Crystal; Symmetry; Functional; Remark; Largest lasting magnetic moment of any d shell in the paramagnetic regime [μ_B]; Largest instantaneous d-shell magnetic moment [μ_B]
CaMnSe3Sr; Cmcm; PBEsol+DMFT; not the ground state; 4.739; 4.766